Q: What does r²SCAN+rVV10 give for wurtzite GaN, 180° domain wall, (21-30) wall plane (an IDB* with a kink every 2½ cells, whose step moves those kinks, at -1% biaxial strain across the polar axis)?
A: The mean Ga bond length inside a domain is 1.934 Å, the average length of the bonds formed by Ga at the domain boundary is 1.927 Å and the mean gallium bond length at the transition state of the moving domain wall is 1.924 Å.